Within rev-vdW-DF2, an ordered monolayer of the carboxylic acid C13H10O2 (R-COOH → RCOO* + H*, R = biphenyl-4-yl, H* on a surface anion) on HfO2(001) (monoclinic, clean surface) (2.53 molecules/nm², 2 per cell) (remark: includes a rearrangement of the surface) is found to have an avg. no. of bonds to substrate of 2 per molecule and an average O(molecule)–Hf(surface) bond distance of 2.17 Å.
Within rev-vdW-DF2, an ordered monolayer of the carboxylic acid C7H6O2 (R-COOH → RCOO* + ½ H2, R = phenyl) on bare WC(0001), ending in W (3.42 molecules/nm², 1 per cell) is found to have an avg. no. of bonds to substrate of 2 per molecule and an average O(molecule)–W(surface) bond distance of 2.10 Å.
An ordered monolayer of the phosphonic acid C7H9O3P (R-PO(OH)2 → RPO3H* + H*, R = benzyl, H* on a surface anion) on WO3(001) (monoclinic, clean surface) (1.84 molecules/nm², 1 per cell) was studied in rev-vdW-DF2 (remark: protons moved, so the layer isn't quite the equation's product), where its avg. no. of bonds to substrate equals 1 per molecule and its molecule–substrate bond length d(O–W) equals 2.16 Å.
Within rev-vdW-DF2, an ordered monolayer of the carboxylic acid C8H8O2 (R-COOH → RCOO* + ½ H2, R = benzyl) on bare Ru(0001) substrate (3.97 molecules/nm², 2 per cell) is found to have an avg. no. of bonds to substrate of 2 per molecule and an average O(molecule)–Ru(surface) bond distance of 2.08 Å.
An ordered monolayer of the aminosilane C10H17NSi (O-H* + R-SiMe2(NMe2) → O-SiMe2R* + HNMe2, R = phenyl) on hexagonal 4H-SiC(0001) with one OH per top-layer Si (3.05 molecules/nm², 2 per cell) was studied in rev-vdW-DF2 (remark: on the hexagonally stacked one of this polytype's two terraces), where its avg. no. of bonds to substrate equals 1 per molecule and its average Si(molecule)–O(surface) bond distance equals 1.69 Å.
An ordered monolayer of the carboxylic acid C3H6O2 (R-COOH → RCOO* + H*, R = ethyl, H* on a surface anion) on clean wurtzite ZnO(10-10) slab (3.98 molecules/nm², 2 per cell) was studied in rev-vdW-DF2, where its avg. no. of bonds to substrate equals 1.5 per molecule and its average O(molecule)–Zn(surface) bond distance equals 1.98 Å.
An ordered monolayer of the aminosilane C10H17NSi (O-H* + R-SiMe2(NMe2) → O-SiMe2R* + HNMe2, R = phenyl) on Si(111), with one OH on each top Si atom (3.13 molecules/nm², 2 per cell) was studied in rev-vdW-DF2 (remark: includes a rearrangement of the surface), where its avg. no. of bonds to substrate equals 1 per molecule and its average Si(molecule)–O(surface) bond distance equals 1.69 Å.
Within rev-vdW-DF2, an ordered monolayer of the phosphonic acid C6H7O3P (R-PO(OH)2 → RPO3H* + H*, R = phenyl, H* on a surface anion) on uncovered (110) surface of SnO2 with the rutile structure (4.66 molecules/nm², 2 per cell) (remark: sensitive to the slab's thickness; not every molecule is bonded to the surface; protons moved, so the layer isn't quite the equation's product) is found to have an avg. no. of bonds to substrate of 1 per molecule and an average O(molecule)–Sn(surface) bond distance of 2.15 Å.
Within rev-vdW-DF2, an ordered monolayer of the phosphonic acid C2H7O3P (R-PO(OH)2 → RPO3H* + ½ H2, R = ethyl) on bare Ir(111) substrate (4.49 molecules/nm², 2 per cell) is found to have an avg. no. of bonds to substrate of 2 per molecule and an average O(molecule)–Ir(surface) bond distance of 2.16 Å.
Within rev-vdW-DF2, an ordered monolayer of the thiol C6H6S (R-SH → RS* + ½ H2, R = phenyl) on bare Pd(111) substrate (3.81 molecules/nm², 2 per cell) (remark: r2SCAN+rVV10's magnetism here may be an artefact) is found to have an avg. no. of bonds to substrate of 3 per molecule and an average S(molecule)–Pd(surface) bond distance of 2.43 Å.
An ordered monolayer of the thiol C2H6S (R-SH → RS* + H*, R = ethyl, H* on a surface anion) on bare rutile TiO2(110) (5.23 molecules per nm², 2 per cell) was studied in rev-vdW-DF2 (remark: sensitive to the slab's thickness; not every molecule is bonded to the surface; protons moved, so the layer isn't quite the equation's product), where its avg. no. of bonds to substrate equals 0.5 per molecule and its molecule–substrate bond length d(S–Ti) equals 2.39 Å.